{"formula": "Ac2CeK3Se6", "sg": "No. 12", "xc": "r2SCAN+rVV10", "E_f [eV atom⁻¹]": -2.1}